- Ni substituting for Si at the (111) twin boundary in MnP-type NiSi, substituting on the most compressed Si site, one antisite atom per 1.14 nm²: r2SCAN (remark: not checked against measurements) energy change on moving the solute from a substitutional site in bulk NiSi to the segregation site 0.29 eV